Calculated properties

crystal & space group & method & result \\
\hline
SrZnAs$_2$ & Pnma & r2SCAN & electric field gradient V$_{zz}$ at Sr 1.09 ×10²¹ V/m²; asymmetry parameter η of the Sr EFG tensor 0.76; size of the Sr NMR quadrupolar coupling C$_Q$ 8.06 MHz; Sr NQR frequency ν$_{NQR}$ (highest line) 1.28 MHz; electric field gradient V$_{zz}$ at Zn 1.14 ×10²¹ V/m²; asymmetry parameter η of the Zn EFG tensor 0.50 \\
La$_2$NiPdZn$_4$ & Amm2 & r2SCAN & electronic DOS at the Fermi energy 0.44 per eV per atom \\